formula & space group & functional & result \\
\hline
tetragonal Al$_{2}$Ga$_{2}$InP$_{5}$ & I$\bar{4}$m2, no. 119 & HSE12s & theoretical direct gap E$_{g}$,dir 2.061 eV \\
Ir2CuGa & Fm-3m & PBEsol & elastic tensor component C$_{44}$ 142.2 GPa; Poisson's ratio (Hill) 0.333; speed of sound (longitudinal, polycrystalline) 4.883 km/s; S-wave velocity of the polycrystalline material 2.442 km/s; θ$_{D}$ from the mean sound velocity 345.1 K \\